Simulation summary

hybrid DFT (HSE06) predicts that InPt₂Mg (Pmm2) has a bulk modulus of 147 GPa.